Simulation summary

r²SCAN run on WRePt2 (Cmcm) finished: bulk modulus = 335 GPa